DFT (PBEsol) run on LiFeP (space group P4/nmm), Cu dopant on a Fe site, 1 in 8 finished: density of states within about 0.4 eV of the Fermi level = 0.419 states/eV per atom
rSCAN run on BiBr₃ (space group P3̄1m), ultrathin sheet, 2 layers finished: ionization potential = 7.5 eV
r2SCAN+D3(BJ) run on γ-GaSe, ultrathin sheet, 3 layers finished: mean distance to the nearest neighbour = 2.445 Å, height between the outermost atoms = 20.90 Å, mean spacing of the layers = 8.074 Å
DFT (PBEsol) run on NbZn₃, (111)-oriented film, about 9 Å thick, with Ag for the outermost Zn finished: density of states within about 0.2 eV of the Fermi level = 0.818 states/eV per atom
LAK run on KNi₂Se₂ (space group I4/mmm) finished: density of states within about 0.4 eV of the Fermi level = 1.097 states/eV per atom
MACE-MPA-0 (machine-learned potential) run on wurtzite CdTe finished: energy of formation = -0.5 eV per atom [lab value: CdTe (F-43m): formation enthalpy -92.5 kJ/mol (single crystal, 298 K)]
PET-MAD-S 1.6 (machine-learned potential) run on β-HgS(110) surface (space group F4̄3m), 10.4 Å film finished: surface energy = 0.2 J/m²
DFT (PBEsol) run on Hf₆S₁₀TeSe, ultrathin sheet (remark: doubtful) finished: electron affinity = 5.2 eV
DFT (PBE) run on LiBiSn2O6 (space group R3), Zn substituting for Bi, 1 in 4 finished: net spin moment of the cell = 0.965 μB, largest spin moment on one atom = 0.050 μB
r2SCAN meta-GGA run on BaGa₄Sn (space group P3m1) (remark: doubtful) finished: energy of mixing from BaSn5 and BaGa5 in the P6/mmm structure = 23.61 meV/atom
PBE+D3(BJ) run on HfSeTe (space group P3m1), sheet, 5 layers finished: mean distance to the nearest neighbour = 2.737 Å, height between the outermost atoms = 28.93 Å, mean spacing of the layers = 6.387 Å
r2SCAN meta-GGA run on scheelite SrWO₄, vanadium dopant on a W site, 1 in 4 finished: net spin moment of the cell = 0.999 μB, largest spin moment on one atom = 0.222 μB
DFT (PBEsol) run on KNa₂CoF₆ (space group Fm3̄m) finished: volume = 16 Å³ per atom
vdW-DF-cx run on La₂Si₃N₄O₃(100) surface (space group P4̄2₁m), 7.8 Å film finished: ionization potential = 3.8 eV
DFT (PBEsol) run on ordered Ge₀.₂Si₀.₈C (space group P3m1), neutral Ge-on-Si antisite (site 4 of 4), 40-atom cell finished: mean outward shift of the defect site's first shell of neighbours = 0.059 Å, largest shift of a host atom = 0.069 Å
r2SCAN meta-GGA run on Ge4SSe7 (space group C2), neutral S-on-Se antisite (site 3 of 4), 36-atom cell, from the pure elements finished: defect formation energy = -0.1 eV